A Ga atom (bonded to 4 O; 3.77 Å from the defect) at an O vacancy (charge +2; the missing O was bonded to 1 In and 2 Zn; nearest metals In at 2.2 Å, Zn at 2.4 Å, Zn at 2.5 Å, Ga at 2.7 Å and Ga at 2.8 Å) in non-crystalline InGaZnO4 was studied in LAK on r2SCAN geometries (remark: such values missed their lab check; a learned potential made the glass), where its ⁷¹Ga quadrupole coupling constant (C_Q) equals -10.3 MHz.